We ran HSE06 on r2SCAN geometries on an O atom (bonded to 2 Ga and 1 Zn; 2.85 Å from the defect) at interstitial H (charge -1; as a hydroxyl; nearest metals Ga at 2.3 Å, Ga at 2.4 Å, Ga at 2.6 Å, Ga at 2.7 Å and Zn at 3.1 Å) in amorphous Ga-Zn mixed oxide with a molar Ga-to-Zn ratio of 5:1 (remark: such values missed their lab check; a learned potential made the glass; metals trap two of the electrons) and found that its quadrupole coupling C_Q of ¹⁷O is 5.79 MHz. We ran RPBE//rev-vdW-DF2 on the reaction TiF4* → TiF3* + F* on Si-terminated C54-TiSi2(111) precovered with 17.6 H per nm² (1.36 nm² cell) (remark: the surface itself rearranges; the layer has a lower arrangement that the search missed; the layer rearranges into a higher form than its reference, and a lower one may exist; the search may have missed a lower arrangement of the layer; may include a further rebuilding of the surface; the reactant is unbound in this method, so this means little) and found that its activation barrier from the adsorbed reactant is 1.26 eV.